DFT results

[PET-OMAD-S (machine-learned potential)] YInCu2O4 (P2/m): energy of mixing from YCuO2 and InCuO2 in the R-3m structure = 27.89 meV/atom